Calculated properties

| crystal | system | functional | remark | core-level Ir 4f7/2 binding energy (from the Fermi level, calibrated to one measured line) [eV] | core-level Ir 4f7/2 binding-energy shift (relative to the substrate's own line) [eV] |
|---|---|---|---|---|---|
| pristine Ir(111) | surface Ir atom (bonded to 9 Ir, and to Hf of the adsorbate; 0.1 Å above the adsorbate-free surface's top heavy atom) beside the adsorbed product of the step Hf(NMe2)4 → Hf(NMe2)3* + NMe2*, coverage 0.98 per nm² | RPBE ΔSCF on r²SCAN+rVV10 geometries | its lab check passed, but had no case like this; the product may have lower forms | 60.37 | -0.44 |